Calculations on the gas-phase ion-pair formation e⁻ + MeCN → CN⁻ + CH3⁺ + e⁻ (parent molecule: acetonitrile) with PBE0-D3(BJ)//ωB97X-D3(BJ) (remark: not checked against measurements) yield a thermochemical threshold Eth(0 K) of 11.51 eV.